DFT results

At the DFT (PBE) level, ordered Cs<sub>0.5</sub>Rb<sub>0.5</sub>SnBr<sub>3</sub> in P4/mmm (m/n superlattice, m = 1, n = 1) shows a crystallographic density D<sub>x</sub> of 3.837 g cm⁻³, a mean nearest-neighbour distance of 3.173 Å, an a-axis lattice constant of 5.867 Å, a cell length c of 11.76 Å, an average distance from Cs to its 12 nearest neighbors of 4.175 Å and an average distance from Rb to its 12 nearest neighbors of 4.127 Å. According to DFT (PBEsol), PdPtTe2Se2 in P3m1 (1 + 1 superlattice) has a crystallographic density D<sub>x</sub> of 9.151 g cm⁻³, a mean nearest-neighbour distance of 2.598 Å, an a-axis lattice constant of 3.909 Å, a cell length c of 9.798 Å, an average distance from Pd to its 6 nearest neighbors of 2.608 Å and an average distance from Pt to its 6 nearest neighbors of 2.613 Å. At the DFT (PBEsol) level, MnCrRhCo in P4/mmm (m/n superlattice, m = 2, n = 2) shows a crystallographic density D<sub>x</sub> of 9.107 g cm⁻³, a mean nearest-neighbour distance of 2.508 Å, an a-axis lattice constant of 4.107 Å, a cell length c of 11.62 Å, an average distance from Mn to its 8 nearest neighbors of 2.524 Å and an average distance from Cr to its 8 nearest neighbors of 2.507 Å. At the DFT (PBE) level, Hf<sub>2</sub>NbWO<sub>8</sub> in P1 (m/n superlattice, m = 2, n = 2) shows a crystallographic density D<sub>x</sub> of 9.392 g cm⁻³, a mean nearest-neighbour distance of 2.073 Å, an a-axis lattice constant of 5.078 Å, a cell parameter along the b axis of 5.352 Å, a cell length c of 10.13 Å and an average distance from W to its 7 nearest neighbors of 2.109 Å. According to DFT (PBE), HfMoCN in P-3m1 (m/n superlattice, m = 4, n = 4) has a crystallographic density D<sub>x</sub> of 10.84 g cm⁻³, a mean nearest-neighbour distance of 2.244 Å, an a-axis lattice constant of 3.060 Å, a cell length c of 22.72 Å, an average distance from N to its 6 nearest neighbors of 2.268 Å and an average distance from C to its 6 nearest neighbors of 2.266 Å. At the DFT (PBE) level, Cd3ZnS2TeSe in Pm (2 + 2 superlattice) shows a crystallographic density D<sub>x</sub> of 5.032 g cm⁻³, a mean nearest-neighbour distance of 2.523 Å, an a-axis lattice constant of 7.403 Å, a cell parameter along the b axis of 4.283 Å, a cell length c of 14.22 Å and a lattice parameter β (conventional cell) of 99.79 deg. At the PBE+D3(BJ) level, NbWSe<sub>2</sub>S<sub>2</sub> in P3m1 (m/n superlattice, m = 2, n = 2) shows a crystallographic density D<sub>x</sub> of 7.176 g cm⁻³, a mean nearest-neighbour distance of 2.478 Å, an a-axis lattice constant of 3.287 Å, a cell length c of 12.34 Å, an average distance from Se to its 3 nearest neighbors of 2.565 Å and an average distance from S to its 3 nearest neighbors of 2.435 Å. According to DFT (PBEsol), SnGeSi<sub>4</sub> in Pmma (m/n superlattice, m = 2, n = 2) has a crystallographic density D<sub>x</sub> of 3.727 g cm⁻³, a mean nearest-neighbour distance of 2.413 Å, an a-axis lattice constant of 3.995 Å, a cell parameter along the b axis of 3.989 Å, a cell length c of 16.98 Å and an average distance from Ge to its 4 nearest neighbors of 2.419 Å. At the DFT (PBE) level, ordered Ba<sub>0.5</sub>Sr<sub>0.5</sub>TiO<sub>3</sub> in P4mm (m/n superlattice, m = 2, n = 2) shows a crystallographic density D<sub>x</sub> of 5.366 g cm⁻³, a mean nearest-neighbour distance of 2.080 Å, an a-axis lattice constant of 3.964 Å, a cell length c of 16.41 Å, an average distance from Ba to its 12 nearest neighbors of 2.870 Å and an average distance from Sr to its 12 nearest neighbors of 2.809 Å. According to DFT (PBEsol), Cd2MgZnO4 in P-4m2 (2 + 2 superlattice) has a crystallographic density D<sub>x</sub> of 5.689 g cm⁻³, a mean nearest-neighbour distance of 2.033 Å, an a-axis lattice constant of 3.367 Å, a cell length c of 19.49 Å, an average distance from Zn to its 4 nearest neighbors of 1.982 Å and an average distance from Mg to its 4 nearest neighbors of 1.986 Å. According to PBE+D3(BJ), Hf2S2TeSe in P3m1 (1 + 1 superlattice) has a crystallographic density D<sub>x</sub> of 7.268 g cm⁻³, a mean nearest-neighbour distance of 2.612 Å, an a-axis lattice constant of 3.684 Å, a cell length c of 12.20 Å, an average distance from Se to its 3 nearest neighbors of 2.673 Å and an average distance from Te to its 3 nearest neighbors of 2.881 Å. At the DFT (PBE) level, Hf<sub>4</sub>CN in P-42<sub>1</sub>m (m/n superlattice, m = 2, n = 2) shows a crystallographic density D<sub>x</sub> of 12.85 g cm⁻³, a mean nearest-neighbour distance of 2.249 Å, an a-axis lattice constant of 5.379 Å, a cell length c of 6.609 Å, an average distance from N to its 6 nearest neighbors of 2.251 Å and an average distance from C to its 6 nearest neighbors of 2.272 Å. According to DFT (PBE), ordered In<sub>0.25</sub>Ga<sub>0.25</sub>Al<sub>0.5</sub>P in P-4m2 (m/n superlattice, m = 2, n = 2) has a crystallographic density D<sub>x</sub> of 3.399 g cm⁻³, a mean nearest-neighbour distance of 2.411 Å, an a-axis lattice constant of 3.968 Å, a cell length c of 22.48 Å, an average distance from Ga to its 4 nearest neighbors of 2.406 Å and an average distance from In to its 4 nearest neighbors of 2.543 Å.